Simulation summary

crystal  theory  remark  result
a-SiTaZrLaOx (Si:Ta:Zr:La = 27:27:24:22)  r2SCAN  a learned potential made the glass  static dielectric constant 15.3
amorphous Al62Zn20Si18 oxide  r2SCAN  a learned potential made the glass  static dielectric constant 8.00
a-Si-Y-O-N (cation ratio Si:Y = 82:18, N/(N+O) = 0.39)  r2SCAN+rVV10  a learned potential made the glass  density 3.190 g/cm³; Young's modulus 128 GPa; mean coordination of the cations 4.38; mean bond length 1.853 Å; formation energy -2.31 eV/atom
a-SnSiGaOx (Sn:Si:Ga = 66:26:8)  r2SCAN with HSE06's shift  a learned potential made the glass  theoretical Tauc gap 2.83 eV; refractive index at 633 nm 1.908
a-Ge–As–Sb–S (17 at.% Ge, 22 at.% As, 24 at.% Sb and 37 at.% S)  r2SCAN+rVV10  a learned potential made the glass  density 4.311 g/cm³; Young's modulus 27.1 GPa; mean coordination 2.82; mean bond length 2.481 Å; formation energy -0.0860 eV/atom
amorphous In72Ga20Al8 oxide  r2SCAN  a learned potential made the glass  static dielectric constant 13.3
a-AlTiOx (Al:Ti = 69:31)  r2SCAN  a learned potential made the glass  static dielectric constant 14.2
a-HfAlOx (Hf:Al = 54:46)  r2SCAN+rVV10  a learned potential made the glass  density 6.998 g/cm³; Young's modulus 147 GPa; mean coordination of the cations 5.50; mean bond length 1.991 Å; formation energy -3.50 eV/atom
amorphous Sb40Se39S21  r2SCAN with HSE06's shift  a learned potential made the glass; this method failed a lab check: Tauc gap, between like materials  theoretical Tauc gap 1.55 eV
amorphous Mg60Al32Si8 oxide  a learned potential  -  density 2.870 g/cm³; number density 85.45 atoms/nm³; mean coordination of the cations 4.56
a-LaAlSiOx (La:Al:Si = 50:38:12)  a learned potential  -  density 4.760 g/cm³; number density 67.93 atoms/nm³; mean coordination of the cations 5.574
amorphous indium gallium aluminum oxide (In0.69Ga0.21Al0.1O1.5)  r2SCAN  a learned potential made the glass  static dielectric constant 14.8
a-ScHfZrOx (Sc:Hf:Zr = 36:34:30)  r2SCAN  a learned potential made the glass  static dielectric constant 21.5
a-In-Sn-Zn-O (cation ratio In:Sn:Zn = 72:22:6)  r2SCAN  a learned potential made the glass  static dielectric constant 15.9
a-LaZrHfOx (La:Zr:Hf = 50:40:10)  r2SCAN with HSE06's shift  a learned potential made the glass  theoretical Tauc gap 5.20 eV; refractive index at 633 nm 2.104
a-TaHfAlOx (Ta:Hf:Al = 60:31:9)  r2SCAN+rVV10  a learned potential made the glass  density 7.993 g/cm³; Young's modulus 115 GPa; mean coordination of the cations 5.88; mean bond length 2.010 Å; formation energy -3.24 eV/atom
a-Sn–Si–Se–S (8 at.% Sn, 16 at.% Si, 55 at.% Se and 21 at.% S)  r2SCAN  a learned potential made the glass  static dielectric constant 7.24
a-Ge–As–Se (19 at.% Ge, 17 at.% As and 64 at.% Se)  r2SCAN+rVV10  a learned potential made the glass  density 4.160 g/cm³; Young's modulus 13.2 GPa; mean coordination 2.54; mean bond length 2.397 Å; formation energy -0.132 eV/atom
a-Si-Zr-O-N (cation ratio Si:Zr = 86:14, N/(N+O) = 0.56)  r2SCAN with HSE06's shift  a learned potential made the glass  theoretical Tauc gap 3.82 eV; refractive index at 633 nm 1.924
amorphous Hf55Si45 oxide  r2SCAN with HSE06's shift  a learned potential made the glass  theoretical Tauc gap 5.90 eV; refractive index at 633 nm 1.803
amorphous lutetium lanthanum aluminum oxide (Lu0.5La0.39Al0.11O1.5)  r2SCAN with HSE06's shift  a learned potential made the glass  theoretical Tauc gap 5.02 eV; refractive index at 633 nm 2.004
a-AlHfZrOx (Al:Hf:Zr = 42:33:25)  r2SCAN with HSE06's shift  a learned potential made the glass  theoretical Tauc gap 5.38 eV; refractive index at 633 nm 1.973
amorphous Zn76Si24 oxide  r2SCAN+rVV10  a learned potential made the glass  density 4.626 g/cm³; Young's modulus 85.6 GPa; mean coordination of the cations 4.19; mean bond length 1.905 Å; formation energy -2.01 eV/atom
a-NbTiTaOx (Nb:Ti:Ta = 57:28:15)  r2SCAN with HSE06's shift  a learned potential made the glass  theoretical Tauc gap 4.14 eV; refractive index at 633 nm 2.243
a-SiSrCaYOx (Si:Sr:Ca:Y = 50:20:16:14)  r2SCAN+rVV10  a learned potential made the glass  density 3.500 g/cm³; Young's modulus 72.3 GPa; mean coordination of the cations 5.36; mean bond length 2.151 Å; formation energy -3.29 eV/atom
a-BSiPLiOx (B:Si:P:Li = 53:26:11:10)  r2SCAN+rVV10  a learned potential made the glass  density 2.155 g/cm³; Young's modulus 47.2 GPa; mean coordination of the cations 3.58; mean bond length 1.548 Å; formation energy -2.62 eV/atom
a-Si-Zr-O-N (cation ratio Si:Zr = 95:5, N/(N+O) = 0.07)  r2SCAN+rVV10  a learned potential made the glass  density 2.474 g/cm³; Young's modulus 83.3 GPa; mean coordination of the cations 4.05; mean bond length 1.654 Å; formation energy -2.84 eV/atom
a-Si-Al-Ca-O-N (cation ratio Si:Al:Ca = 63:23:14, N/(N+O) = 0.17)  r2SCAN+rVV10  a learned potential made the glass  density 2.720 g/cm³; Young's modulus 106 GPa; mean coordination of the cations 4.36; mean bond length 1.847 Å; formation energy -2.72 eV/atom
a-La-Al-Si-O-N (cation ratio La:Al:Si = 85:9:6, N/(N+O) = 0.06)  r2SCAN+rVV10  a learned potential made the glass  density 5.974 g/cm³; Young's modulus 82.0 GPa; mean coordination of the cations 6.16; mean bond length 2.402 Å; formation energy -3.47 eV/atom
a-Si-Al-B-O-N (cation ratio Si:Al:B = 70:24:6, N/(N+O) = 0.68)  r2SCAN+rVV10  a learned potential made the glass  density 2.924 g/cm³; Young's modulus 196 GPa; mean coordination of the cations 3.99; mean bond length 1.740 Å; formation energy -1.65 eV/atom
amorphous Ge39Se61  r2SCAN with HSE06's shift  a learned potential made the glass  refractive index at 1550 nm 2.841
a-HfYOx (Hf:Y = 72:28)  r2SCAN  a learned potential made the glass  static dielectric constant 19.2